Computed values

With DFT (r2SCAN), we obtain for Ge2SiC3 (Cmc2_1, orthorhombic) (gap: HSE06, wavelength: 589, thickness: 500) a calculated Kane energy of the transition across the least direct gap of 0.05 eV.
Calculations on Bi2Tl (P6/mmm, hexagonal) with DFT (r2SCAN) yield a density of 10.77 g/cm³, an energy above competing phases of 35 meV/atom, a cohesive energy of 2.20 eV/atom and a states at Fermi level of 0.47 per eV per atom.
With Boltzmann equation in PET-MAD, on a structure that the potential relaxed and DFT didn't, we obtain for LaAgOI2 (P4/nmm, tetragonal) (temperature: 300) a mean lattice thermal conductivity at 300 K by the Boltzmann equation in a learned potential of 1.27 W/(m K), a lattice thermal conductivity in its best direction at 300 K by the Boltzmann equation in a learned potential of 1.80 W/(m K), a mean lattice thermal conductivity with one isotope of each element at 300 K by the Boltzmann equation in a learned potential of 1.27 W/(m K), a mean width of the phonons, as a share of their frequency, at 300 K by the Boltzmann equation in a learned potential of 7.9 %, a share of the lattice thermal conductivity that is tunnelling between modes at 300 K by the Boltzmann equation in a learned potential of 6 % and a share of the heat-carrying phonons' scattering that is by four-phonon collisions at 300 K by the Boltzmann equation in a learned potential of 14 %.
With DFT (r2SCAN), we obtain for TaLiO2 (P6_3/mmc, hexagonal) an energy of formation of -2.59 eV per atom.